{"formula": "AlBAs2", "sg": "P-4m2", "case": "+1% biaxial strain in the (001) plane", "xc": "r2SCAN", "unit-cell edge length a [Å]": 3.696, "unit-cell edge length c [Å]": 5.383, "crystallographic density Dx [g cm⁻³]": 4.237, "average nearest-neighbor distance [Å]": 2.234, "shortest B–neighbor distance in the first coordination shell [Å]": 2.177, "largest B–ligand distance in the first coordination shell [Å]": 2.177}